Computed values

- diamond cubic Si (No. 227), Sn-Si pair (Sn$_{\mathrm{Si}}$–Si$_{\mathrm{i}}$), M$_{tot}$ = 1 μ_B at q = +1, M$_{tot}$ = 0 μ_B at q = 0, metastable state at q = +1: DFT (r2SCAN) (remark: one charge is never the lowest (negative U); it has rearranged away from the named sites; the pair isn't bound at some charges; such values missed their lab check) relaxation energy in charge state +1, from the equilibrium geometry of charge state 0 0.61 eV, relaxation energy in charge state 0, from the equilibrium geometry of charge state +1 0.05 eV
- Mg and Si co-doped wurtzite GaN (25% and 25% of cation sites, respectively), zero pressure, one Ga$_{24}$Mg$_{12}$Si$_{12}$N$_{48}$ SQS: DFT (r2SCAN) (remark: the same calculation in r2SCAN+rVV10 missed its lab check) optical dielectric constant normal to the c-axis 4.82, out-of-plane optical dielectric constant (parallel to c) 4.97
- Si$_4$O$_5$N$_2$/Si(001) interface with a nearby oxygen vacancy, 4.7 Å into the amorphous Si4O5N2 from interface 1, total charge 0, reaction: among the atoms of Si-Si + H2, a step that breaks H-H and forms Si-H and Si-H: HISS (remark: one path at one site in one model; may include a change elsewhere in the stack; not checked against measurements) reaction energy ΔE$_r$ (E$_{FS}$ − E$_{IS}$) -3.06 eV
- cubic Al (No. 225), Ti_Al-N_i pair, 108-site cell, d$_{pair}$ = 4.34 Å, 1 host neighbor in common, CN(N–Al) = 4: DFT (r2SCAN) minimum N-Al distance 1.85 Å
- HfO$_2$/GaAs(110) interface, model's only As atom bonded to three Ga and two Hf in the GaAs in a stack: PBEsol on HSE06 geometries (remark: atoms' shifts narrowly missed their lab check; one small model of the interface) initial-state As 3d binding-energy shift (relative to the mean line inside the GaAs) -0.27 eV
- a stack of amorphous SiO2 between Mo(110) electrodes with 1.8 more O per nm², interface 1: DFT (r2SCAN) (remark: one small model of the interface; the same calculation in HSE06 failed its lab check on electron barriers) hole barrier Φ$_h$ (E$_F$ to oxide VBM) 3.66 eV
- substitutional Si_(1−x)N_x (Fd-3m, x = 3.12%, [N] = 1.5×10²¹ cm⁻³), ordered doping, neutral 3m-symmetry centers, lattice parameters constrained to undoped r2SCAN values, excluding spin-orbit coupling: HSE06 on r²SCAN geometries (remark: not checked against measurements; another form is close in energy, and other methods may prefer it) net magnetisation per impurity atom 1 Bohr magnetons, site-projected magnetic moment of N 0.06 Bohr magnetons, spin moment on the atoms adjacent to N 0.23 Bohr magnetons
- alpha-Al$_2$O$_3$, Mg-vacancy pair (Mg$_{\mathrm{Al}}$–Vac$_{\mathrm{O}}$), charge -1, atom: Mg with 5 O at 1.96 to 2.19 Å, part of the defect: r²SCAN ΔSCF (remark: such values missed their lab check, which had only other elements; the frozen core may make Mg's shifts 10 to 20% too large) Mg 2p BE shift referenced to the magnesium-on-aluminum defect with charge -1 -0.07 eV, Mg 2p initial-state CLS vs. Mg_Al (q = -1) 0.28 eV, final-state relaxation contribution to the Mg 2p BE shift (reference: Mg on the Al sublattice at charge -1) -0.35 eV
- H$_2$Se on Ru(0001) bearing a (2×2) quarter layer of O at hcp sites, intact molecule, surface coverage 0.99 nm^-2: r²SCAN+rVV10 (remark: at best metastable, as a reacted form is lower in r2SCAN+rVV10) net Bader charge of the adsorbate 0.20 e, adsorbate-induced work-function shift, Δφ -0.62 eV
- m-ZrO$_2$ (space group P21/c) with substitutional La at 3.12% and Al at 3.12% of cation sites plus charge-compensating vacancies at 1.56% of O sites, zero pressure, one Zr$_{30}$LaAlO$_{63}$ SQS: r²SCAN+rVV10 mass density ρ 5.772 g/cc, effective phonon frequency of the polar modes 337 cm-1
- SiH on Rh(111) with 7.0 preadsorbed SiCl per nm², lateral cell area: 1.01 nm²: r²SCAN+rVV10//rev-vdW-DF2 (remark: the same calculation in rev-vdW-DF2 missed its lab check on clean surfaces; the slab's lower magnetic state isn't used) formation energy (reference species: SiH$_4$(g), H$_2$(g)) -2.06 eV, adsorption energy relative to that on the clean surface (positive = destabilized) -0.05 eV
- polar orthorhombic (Pca21) ZrO2 with Al on 12.5% of the cation sites and compensating vacancies on 3.12% of the O sites, with the dopants filling adjacent cation planes in turn, normal to the polar phase's a axis, stress-free, Zr28Al4O62 cell: r²SCAN+rVV10 (remark: the polar phase is strongly distorted) mean Born effective charge on Al atoms 3.32 e, mean Born effective charge on Zr atoms 5.29 e, mean Born effective charge on O atoms -2.60 e
- substrate-free HfO$_2$ film 4 cation layers thick, cut parallel to the (110) plane of the tetragonal P42/nmc crystal, indexed with a = 3.6 Å, b = 3.6 Å, c = 5.2 Å, slab cell relaxed in plane at fixed symmetry, per-area values normalized to the as-cut area, no adsorbates: r²SCAN+rVV10 (remark: the same calculation in HSE06 missed its lab check; keeps its phase only while its symmetry is held; the k-mesh can miss a band edge) mean bulk-based ionization potential (IP) of the top and bottom surfaces 8.44 eV
- the aqueous cleavage of the Si-H bond of SiH(GeH3)F-H (a cluster model of SiGe) by HF, 3 further explicit waters, etchant at 1 mol/L, associative path: LC-ωPBE-D3(BJ)/SMD//B3LYP-D4 (remark: this method missed its lab check) G$_{rel}$ of the reactant complex (RC) at 25 °C, with the infinitely separated reactants set to zero 29.3 kJ mol⁻¹, Gibbs free energy change at 25 °C from the separated reactants to transition state 1 (Si-F bond-forming step) 32.7 kJ mol⁻¹, ΔG of the adduct intermediate with respect to the separate reactants at 25 °C 24.8 kJ mol⁻¹, Gibbs energy change from the separated reactants to transition state 2 (Si–H bond scission accompanied by hydrogen transfer) at 25 °C 65.8 kJ mol⁻¹, G$_{rel}$ of the product complex (25 °C, reference: infinitely separated reactants) -63.3 kJ mol⁻¹
- the reaction (EtCp)* → cyclo[C(CHCH3)CHCHCHCH]* + H* on Co(0001): optB88-vdW//rev-vdW-DF2 (remark: the same calculation in rev-vdW-DF2 missed its lab check) transition-state energy relative to the adsorbed reactant 0.52 eV
- cubic W (No. 229), In substituting for W at the (112) coherent twin boundary: DFT (r2SCAN) (remark: not checked against measurements) segregation energy at the site closest to the fault plane (negative = bound) -0.167 eV, segregation energy at the lowest-energy site near the fault (negative = bound) -0.374 eV